Q: What does r²SCAN give for MoCaSr₂N₄ in Pmn2₁, no. 31?
A: The average longitudinal optical (LO) phonon energy is 57 meV.

Task: estimate the r2SCAN + SOC result for holes in TiC₂O₆ in P2₁/c, no. 14.
Answer: peak relaxation-time-normalized power factor at room temperature 17 ×10¹⁰ W/(m K² s), peak relaxation-time-normalized power factor at 600 K 27 ×10¹⁰ W/(m K² s) and peak relaxation-time-normalized power factor at 900 K 27 ×10¹⁰ W/(m K² s)